DFT results

| compound | space group | case | experimental value | method | result |
|---|---|---|---|---|---|
| CuPt-ordered Ga$_2$PAs | #160 | (0001) plane strained biaxially by -0.5% | GaP0.5As0.5 (alloy, F-43m): smallest direct gap 2.04 eV (polycrystal, 1e+17 carriers per cm³, 300 K, electroreflectance) | DFT (PBEsol) | calculated smallest direct gap 0.985 eV |
| BaSr$_2$Mg | #225 | - | - | LDA+SOC | volume 39.7 Å³/atom |
| VFeCoGa | #216 | - | - | DFT (PBEsol) | lowest optical phonon at the zone centre (negative if imaginary) 213.8 cm⁻¹ |
| Pd$_2$Si | #71 | - | - | HISS | density of states within about 0.2 eV of the Fermi level 0.233 states/eV per atom; mean Fermi velocity 11.43 10⁵ m/s |